DFT results

1. Al₂Ni₅Fe (Cmmm): DFT (r2SCAN) bulk modulus 193 GPa
2. ZnGeTeO₆ (P312): DFT (r2SCAN) bulk modulus 154 GPa
3. B2 AlRh (Pm3̄m): DFT (r2SCAN) bulk modulus 216 GPa
4. GaB₁₅Se₁₆ (Cm): r²SCAN+D4 bulk modulus 47 GPa
5. BiHoS₃ (R3c): r²SCAN+rVV10 bulk modulus 69 GPa
6. Ho₅SiS₄ (I4/m): DFT (r2SCAN) bulk modulus 96 GPa
7. Bi₇Cs₃Se₁₂ (Cm): DFT (r2SCAN) bulk modulus 28 GPa
8. Sn₂CuY (P4/nmm): DFT (r2SCAN) bulk modulus 70 GPa